formula	system	functional	remark	¹⁷O quadrupolar coupling constant C_Q [MHz]
low-density a-InGaZnO4 (ρ = 5.24 g/cm³)	O atom (bonded to 1 Ga and 2 Zn; 2.76 Å from the defect) at interstitial H (charge +1; as a hydroxyl; nearest metals Ga at 2.5 Å, Zn at 2.7 Å, In at 2.9 Å, Ga at 3.0 Å and In at 3.0 Å)	HSE06 on r²SCAN geometries	such values missed their lab check; a learned potential made the glass	4.98